{"compound": "Pca21-phase ZrO2 doped with 6.25% Gd and 3.12% Ce (cation-site basis) and containing 1.56% compensating O vacancies (O-site basis)", "system": "cell relaxed to zero stress, single Zr29Gd2CeO63 SQS, all units switched together via the tetragonal structure", "method": "r²SCAN+rVV10", "remark": "this method missed its lab check; real films switch at far lower fields", "intrinsic coercive field from the path's steepest slope (forward) [MV/cm]": 7.2, "intrinsic coercive field from the path's steepest slope (backward) [MV/cm]": 4.9}
{"compound": "amorphous SiO2 with 4.1 OH per nm²", "system": "full inhibitor layer of bis(dimethylamino)dimethylsilane (bound by SiMe2(NMe2)2 + H* → SiC4H12N* + C2H7N), 1.45 nm² cell, 2.1 molecules per nm²", "method": "rev-vdW-DF2//r²SCAN+rVV10", "remark": "r2SCAN+rVV10 missed its lab check on layers' densities and losses; one patch of a glass that a learned potential made; the slab has a lower form", "mean reaction energy per molecule [eV]": -1.01, "reaction energy of putting back the most weakly held molecule [eV]": -1.10}
{"compound": "Zr(NMe2)4 adsorbed on Si0.5Ge0.5(100)-(2×1), with one H on each dimer atom", "system": "intact molecule, surface coverage 0.82 nm^-2", "method": "ωB97M-V//r²SCAN+rVV10", "remark": "not checked against measurements; one random arrangement of the alloy", "adsorption energy (negative if bound) [eV]": -0.81}
{"compound": "otherwise H-covered Si(001)-2×1, with its top layer of Ge", "system": "band of the antisymmetric B-H stretch of BH2 bonded to two Ge (one mode per cell) at the reacting site after the step B2H6(g) → BH3* + BH3(g) (at the two atoms of one dimer (bare Ge and bare Ge)), supercell cross-section 2.4 nm²", "method": "DFT (PBEsol)", "remark": "not checked against measurements; the product may have lower forms; rough, from few k-points", "infrared intensity (per cell, summed over both in-plane directions) [km/mol]": 32}
{"compound": "a single Ir adatom at a B step (with a triangular microfacet), with Bi in every second site of its edge, of Ir(111)", "method": "DFT (PBEsol)", "remark": "the adatom is metastable, as it's lower once it enters or rearranges the surface; the added element's arrangement is assumed", "energy at the step's foot relative to the terrace [eV]": -1.018}
{"compound": "amorphous HfO2 with 6.7 OH per nm²", "system": "reaction O-H* + MoCl5 → O-MoCl4* + HCl at a full inhibitor layer of bis(dimethylamino)dimethylsilane (bound by SiMe2(NMe2)2 + H* → SiC4H12N* + C2H7N; 1.7 per nm²), 1.19 nm² cell", "method": "optB88-vdW//r²SCAN+rVV10", "remark": "not checked against measurements; includes a rearrangement of the surface; one patch of a glass that a learned potential made", "reaction energy (from the separated reactants to the separated products) [eV]": -0.11}
{"compound": "Ruddlesden-Popper Ca2TiO4", "system": "(001) film at -2% biaxial strain, space group Pbca", "method": "DD-PBE0 on r²SCAN+rVV10 geometries", "remark": "not checked against measurements", "theoretical band gap [eV]": 4.39}
{"compound": "amorphous oxide of Ga and Zn in the atomic ratio 2:1", "system": "Ga atom (bonded to 4 O; 3.62 Å from the defect) at an O vacancy holding two H (charge +2; as one H on metal and a hydroxyl; the missing O was bonded to 3 Ga; nearest metals Ga at 1.6 Å, Ga at 2.0 Å, Ga at 2.3 Å, Zn at 3.1 Å and Ga at 3.2 Å)", "method": "LAK on r²SCAN geometries", "remark": "such values missed their lab check; a learned potential made the glass", "quadrupole coupling C_Q of ⁷¹Ga [MHz]": -10.2}
{"compound": "gas-phase reaction [InBr]2 → 2 InBr", "method": "a collision-limit estimate on CCSD(T)//PBE0-D3(BJ)", "remark": "not checked against measurements", "log10 of an upper bound on the high-pressure rate constant in s⁻¹ (200 °C)": 7.1, "log10 of an upper bound on the high-pressure rate constant in s⁻¹ (300 °C)": 8.8, "log10 of an upper bound on the high-pressure rate constant in s⁻¹ (400 °C)": 9.9}
{"compound": "monoclinic ZrO2", "system": "Pt_{Zr} center", "method": "DD-RSH-CAM", "distance from the Pt atom to its nearest neighbour, O (charge -2) [Å]": 1.97, "displacement of the Pt atom from the lattice site (charge -2) [Å]": 0.86, "distance from the Pt atom to its nearest neighbour, O (charge -4) [Å]": 1.92, "displacement of the Pt atom from the lattice site (charge -4) [Å]": 1.43}
{"compound": "CoSi", "space_group": "No. 198", "system": "isolated 1.1 nm thick (100) slab, 20 atomic layers, Co/Si termination on both surfaces, each cut 0.87 Å above the next Co/Si layer, ordered O adlayer on the top surface at 5.2 atoms/nm², T = 300 K, transport along the lower-conductance in-plane <100> direction", "method": "PBEsol on rescaled r²SCAN geometries", "remark": "not checked against measurements; for the clean film: functionals differ widely on its moments", "ratio to the clean film's ballistic conductance (along the same crystal direction)": 0.733}
{"compound": "gaseous MoEt4", "method": "ωB97M(2)//PBE0-D3(BJ)", "energy of the broken-symmetry singlet relative to the triplet [kJ/mol]": 37.7}
{"compound": "Cu substituting for Co at the coincidence interface of Si-terminated CoSi2(111) with N-terminated WC-type TaN(0001)", "system": "one impurity atom per 0.86 nm², near-coincidence match of 7:12 surface cells, in-plane rotation 10.9°, misfit accommodated by straining TaN -2.2% and -2.2%", "method": "DFT (PBEsol)", "remark": "not checked against measurements; an idealized interface, with no sites tried inside the TaN; a lower structure may exist; the clean interface may be only metastable", "segregation energy from a substitutional site in bulk CoSi2 (negative if bound) (most stable site) [eV]": -0.23}
{"compound": "Rh(211) with adsorbed BF", "method": "r²SCAN+rVV10//rev-vdW-DF2", "remark": "the same calculation in rev-vdW-DF2 missed its lab check; the slab's lower magnetic state isn't used", "formation energy (against BH3(g), HF(g) and H2(g)) [eV]": -3.62}
{"compound": "otherwise clean GaN(10-10)", "system": "reaction Ga(CH3)2* → GaCH3* + CH3* (decomposition of an adsorbed fragment; the group's CH3 moves to a surface Ga atom that is three or more bonds from its site, and its Ga atom bonds to a surface N atom that is two bonds from its site) at two bonded surface atoms (Ga-H and N-Ga(CH3)2), 1.32 nm² cell", "method": "transition-state theory on rev-vdW-DF2//r²SCAN+rVV10", "remark": "r2SCAN+rVV10 missed its lab check on barriers", "log10 of the rate constant of crossing the barrier in s⁻¹ (700 °C)": 10.9, "log10 of the rate constant of crossing the barrier in s⁻¹ (900 °C)": 11.1, "log10 of the rate constant of crossing the barrier in s⁻¹ (1100 °C)": 11.3}
{"compound": "beta-Si3N4", "space_group": "No. 176", "system": "Au_{i} center, charge -2, spin 1/2, about Cs symmetry, nucleus: Au with 4 Si at 2.54 to 2.68 Å and 7 N at 2.65 to 2.88 Å, part of the defect, 2.68 Å from the atom with the most spin", "method": "DD-PBE0 on HSE06 geometries", "remark": "transition-metal guests' couplings missed their lab check; this charge is never the stable one", "isotropic ¹⁹⁷Au hyperfine coupling a [MHz]": 277, "axial ¹⁹⁷Au hyperfine coupling b (A∥ = a + 2b) [MHz]": 2.31}
{"compound": "the aqueous cleavage of the Si-O bond of SiF3-OSiH3 (a cluster model of SiO2) by two HF", "system": "3 further explicit waters, etchant at 1 mol/L, its parts already together, associative path", "method": "DLPNO-CCSD(T)/CBS//B3LYP-D4 plus ωB97M-V/SMD solvation", "remark": "this method missed its lab check", "Gibbs energy of the product complex relative to the separated reactants (25 °C) [kJ/mol]": 1.9}
{"compound": "third intermediate in the aqueous cleavage of the In-As bond of In(OH)2(H2O)-AsH2 (a cluster model of InAs) by water (helped by NH3)", "system": "3 further explicit waters, etchant at 1 mol/L, a path on which the metal first binds the new group; at this point: with the bond whole and no new group other than water on the metal", "method": "B3LYP-D4/C-PCM", "In-As distance (bond to the leaving group) [Å]": 3.078}
{"compound": "alpha-Al2O3", "space_group": "No. 167", "system": "Si_{Al}–V_{Al} complex, charge -1, spin 1/2, about C1 symmetry, nucleus: O with 3 Al at 1.87 to 1.99 Å, with the most spin", "method": "hybrid DFT (HSE06)", "principal ¹⁷O hyperfine value (smallest in size) [MHz]": 70.7, "principal ¹⁷O hyperfine value (middle in size) [MHz]": 70.8, "principal ¹⁷O hyperfine value (largest in size) [MHz]": -302, "core-polarization part of the isotropic ¹⁷O hyperfine coupling [MHz]": 104}
{"compound": "TiO2 in the amorphous state", "system": "reaction Ti-O + H2 → Ti-H + H-O of one molecule with one Ti-O bond, scission of a representative 1.92 Å bond, with 6 O around the attacked titanium and 3 Ti around the leaving oxygen, whose other bonds lie 102° and 160° from it", "method": "r²SCAN+rVV10", "remark": "not checked against measurements; a learned potential made the glass; the search is unsure in glasses with a metal", "energy of the molecule beside the bond before it reacts (relative to the free gas and the empty glass) [eV]": 0.34}
{"compound": "an extra Ca atom in amorphous Si4O5N2", "system": "charge 0, mean over cells' lowest sites", "method": "DFT (r2SCAN)", "remark": "not checked against measurements; a learned potential made the glass", "solution energy (against bulk Ca) [eV]": -2.23, "solution energy (against a free Ca atom) [eV]": -4.34}
{"compound": "gaseous IrCp", "method": "PBE0-D3(BJ)//ωB97X-D3(BJ)", "remark": "the singlet is spin-contaminated, so the true gap may be twice this; strong spin-orbit coupling is left out", "energy of the singlet relative to the triplet [kJ/mol]": 30.0}
{"compound": "Cu2O(100) with 5.6 bridging OH per nm² (a model of copper's native oxide)", "system": "reaction O-[C6H11]* + Hf(NMe2)4 → O-Hf(NMe2)3* + [C6H11]NMe2 (Hf(NMe2)4 = tetrakis(dimethylamido)hafnium) at a full inhibitor layer of 3-hexyne (bound by hexyne + H* → C6H11*; 2.8 per nm²), less one molecule per cell,, 1.43 nm² cell", "method": "rev-vdW-DF2//r²SCAN+rVV10", "remark": "not checked against measurements; other bonds change too; the separated products may be too high", "reaction energy (from the separated reactants to the separated products) [eV]": 0.69}
{"compound": "amorphous oxide of Ga and Zn in the atomic ratio 5:1", "system": "Ga atom (neighbours O at 1.81, 1.83 and 1.86 Å; nearest metal Ga at 2.76 Å; 1.86 Å from the defect) at an O vacancy (charge +1; the missing O was bonded to 3 Ga; nearest metals Ga at 1.5 Å, Ga at 1.9 Å, Ga at 2.2 Å, Ga at 3.2 Å and Ga at 3.6 Å)", "method": "HSE06 on r²SCAN geometries", "remark": "a learned potential made the glass; this form is never the stable one in HSE06", "net s spin on the atom (in its PAW sphere) [electrons]": 0.051, "net p spin on the atom (in its PAW sphere) [electrons]": 0.081, "net d spin on the atom (in its PAW sphere) [electrons]": 0.018}